Simulation summary

When GeTe4Zn2 in I-42m, tetragonal is calculated with r2SCAN+rVV10, the one-dimensional rms displacement of Zn atoms at 298 K is 0.125 Å, the one-dimensional rms displacement of Ge atoms at 298 K is 0.112 Å and the one-dimensional rms displacement of Te atoms at 298 K is 0.113 Å.

When Cs2LiS4V in Fddd, orthorhombic is calculated with r2SCAN+rVV10, the one-dimensional rms displacement of Cs atoms at 298 K is 0.179 Å, the one-dimensional rms displacement of Li atoms at 298 K is 0.172 Å, the one-dimensional rms displacement of V atoms at 298 K is 0.129 Å and the one-dimensional rms displacement of S atoms at 298 K is 0.157 Å.

We ran r²SCAN on GaO5SbSr in C2/c, monoclinic and found that its one-dimensional rms displacement of Sr atoms at 298 K is 0.101 Å, its one-dimensional rms displacement of Ga atoms at 298 K is 0.069 Å, its one-dimensional rms displacement of Sb atoms at 298 K is 0.059 Å and its one-dimensional rms displacement of O atoms at 298 K is 0.087 Å.

When Nowotny–Juza lithium zinc nitride is calculated with r²SCAN, the one-dimensional rms displacement of Li atoms at 298 K is 0.098 Å, the one-dimensional rms displacement of Zn atoms at 298 K is 0.077 Å and the one-dimensional rms displacement of N atoms at 298 K is 0.068 Å.

When ordered Rb0.5K0.5CaSb in P4mm, tetragonal is calculated with r2SCAN+rVV10, the one-dimensional rms displacement of Rb atoms at 298 K is 0.181 Å, the one-dimensional rms displacement of K atoms at 298 K is 0.212 Å, the one-dimensional rms displacement of Ca atoms at 298 K is 0.126 Å and the one-dimensional rms displacement of Sb atoms at 298 K is 0.126 Å.

When wurtsalt N2ZnZr is calculated with r²SCAN, the one-dimensional rms displacement of Zn atoms at 298 K is 0.084 Å, the one-dimensional rms displacement of Zr atoms at 298 K is 0.064 Å and the one-dimensional rms displacement of N atoms at 298 K is 0.066 Å.

When Ag5MgSbO6 in P-31c is calculated with r²SCAN, the one-dimensional rms displacement of Ag atoms at 298 K is 0.111 Å, the one-dimensional rms displacement of Mg atoms at 298 K is 0.085 Å, the one-dimensional rms displacement of Sb atoms at 298 K is 0.069 Å and the one-dimensional rms displacement of O atoms at 298 K is 0.090 Å.

When BaMnS5Y2 in I4/mcm, tetragonal is calculated with r²SCAN, the one-dimensional rms displacement of Ba atoms at 298 K is 0.107 Å, the one-dimensional rms displacement of Y atoms at 298 K is 0.093 Å, the one-dimensional rms displacement of Mn atoms at 298 K is 0.095 Å and the one-dimensional rms displacement of S atoms at 298 K is 0.107 Å.

We ran r²SCAN on double perovskite Ba2DyO6Sb and found that its one-dimensional rms displacement of Ba atoms at 298 K is 0.084 Å, its one-dimensional rms displacement of Dy atoms at 298 K is 0.057 Å, its one-dimensional rms displacement of Sb atoms at 298 K is 0.050 Å and its one-dimensional rms displacement of O atoms at 298 K is 0.102 Å.

We ran r2SCAN+U on MnVP2O7 in C2 and found that its one-dimensional rms displacement of Mn atoms at 298 K is 0.094 Å, its one-dimensional rms displacement of V atoms at 298 K is 0.074 Å, its one-dimensional rms displacement of P atoms at 298 K is 0.070 Å and its one-dimensional rms displacement of O atoms at 298 K is 0.101 Å.

When Ba3HfO9Sn2 in P-3m1, trigonal is calculated with r²SCAN, the one-dimensional rms displacement of Ba atoms at 298 K is 0.075 Å, the one-dimensional rms displacement of Hf atoms at 298 K is 0.052 Å, the one-dimensional rms displacement of Sn atoms at 298 K is 0.050 Å and the one-dimensional rms displacement of O atoms at 298 K is 0.087 Å.

When Ac2ClI2N in Ibam, orthorhombic is calculated with r2SCAN+rVV10, the one-dimensional rms displacement of Ac atoms at 298 K is 0.095 Å, the one-dimensional rms displacement of N atoms at 298 K is 0.096 Å, the one-dimensional rms displacement of I atoms at 298 K is 0.125 Å and the one-dimensional rms displacement of Cl atoms at 298 K is 0.110 Å.

When RbCa(CO3)F in P-62m is calculated with r²SCAN, the one-dimensional rms displacement of Rb atoms at 298 K is 0.132 Å, the one-dimensional rms displacement of Ca atoms at 298 K is 0.090 Å, the one-dimensional rms displacement of C atoms at 298 K is 0.103 Å, the one-dimensional rms displacement of O atoms at 298 K is 0.150 Å and the one-dimensional rms displacement of F atoms at 298 K is 0.182 Å.

We ran r2SCAN+U on GeO4V in I41md, tetragonal and found that its one-dimensional rms displacement of Ge atoms at 298 K is 0.053 Å, its one-dimensional rms displacement of V atoms at 298 K is 0.057 Å and its one-dimensional rms displacement of O atoms at 298 K is 0.064 Å.

We ran r2SCAN+U on ZnIn2CrO6 in P1 and found that its one-dimensional rms displacement of Zn atoms at 298 K is 0.083 Å, its one-dimensional rms displacement of In atoms at 298 K is 0.068 Å, its one-dimensional rms displacement of Cr atoms at 298 K is 0.063 Å and its one-dimensional rms displacement of O atoms at 298 K is 0.077 Å.

We ran r²SCAN on Ag2LaSi2 in I4/mmm, tetragonal and found that its one-dimensional rms displacement of La atoms at 298 K is 0.077 Å, its one-dimensional rms displacement of Ag atoms at 298 K is 0.093 Å and its one-dimensional rms displacement of Si atoms at 298 K is 0.082 Å.